| Formula | Space group | Case | Theory | Remark | Result | observed |
|---|---|---|---|---|---|---|
| dreyerite (BVO) | - | - | DFT-HSE06 | - | lattice constant a 7.309 Å; lattice constant c 6.419 Å; density 6.275 g/cm³; mean distance to the nearest neighbour 1.820 Å; mean distance from Bi to its 8 nearest neighbours 2.448 Å | a = 7.303 Å (dreyerite, zircon type, single crystal, X-ray diffraction), density = 6.25 g/cm³ (dreyerite, X-ray) |
| manganese rhodium chloride (MnRhCl₆) | C2, no. 5 | atomically thin sheet, 2-layer slab | r2SCAN+rVV10 | - | ionization potential 6.82 eV | - |
| LaYFe2CGe2 | Cm | neutral C vacancy, 28-atom cell, from the pure elements | MACE-MPA-0 (machine-learned potential) | - | formation energy 1.67 eV | - |
| HfTi₃Pt₆ intermetallic | Amm2, no. 38 | - | DFT-r2SCAN | - | mean distance from Ti to its 14 nearest neighbours 2.958 Å | - |
| Sn₄GeS₅Se₅ | Cm, no. 8 | - | HSE06+D3 | - | computed smallest direct gap 1.501 eV | - |
| scandium indium aluminum nitride (ScInAlN₃) | C2/c, no. 15 | - | DFT-HSE06 | - | computed band gap 3.13 eV | - |
| LiSn3BiTe5 | - | (11-20) film, about 9 Å thick (on the ordered crystal's own axes), with Ge for the outermost Sn | DFT-HSE06 | - | electron affinity 3.95 eV | - |
| CsCdTlCl6 | P312 | - | DFT-r2SCAN | - | volume 34.9 Å³/atom | - |
| LiLaPtSn intermetallic | F4̄3m, no. 216 | Pd_Pt defect, 1 out of 8 | rev-vdW-DF2 | doubtful: it includes the strain energy of another functional's geometry | substitution energy 0.32 eV | - |
| Cd₄Mg₂S₂Te₃Se | C2, no. 5 | - | DFT-r2SCAN | doubtful: the gap is so narrow that the bands may be crossed or inverted | computed band gap 0.10 eV | - |
| HfIrCoAl intermetallic | F4̄3m, no. 216 | Co_Hf× defect, 32-atom simulation cell | DFT-r2SCAN | - | mean outward shift of the defect site's first shell of neighbours -0.120 Å; largest shift of a host atom 0.166 Å | - |
| SnPbSSe (101̄0) | R3̄m, no. 166 | 6.0 Å thick | WC | - | ionization potential 4.78 eV | - |
| Na₂K₂SSe | P4mm, no. 99 | Te_S defect, 1 out of 4 | r2SCAN+rVV10 | - | substitution energy 0.58 eV | - |
| In₂SSe₂ | - | Te_Se defect (site 1 of 2) in a sheet, 1 out of 8 | LAK | - | computed widest gap near the Fermi level 1.866 eV; computed gap between filled and empty levels 1.866 eV | - |
| Zn2Cd2SSeTe2 | Amm2 | - | SevenNet-l3i5 (machine-learned potential) | - | shear modulus (Hill average) 16.70 GPa; Young's modulus (Hill average) 44.75 GPa; highest zone-centre vibration of the computed cell 240.2 cm⁻¹; energy of mixing from Cd4SSeTe2 and Zn4SSeTe2 in the Amm2 structure 11.54 meV/atom; Poisson's ratio (Hill average) 0.339; longitudinal speed of sound in a polycrystal 3.623 km/s | - |
| Hf3Fe2In | P4/mmm | - | r2SCAN+rVV10 | - | density of states within about 0.2 eV of the Fermi level 0.549 states/eV per atom | - |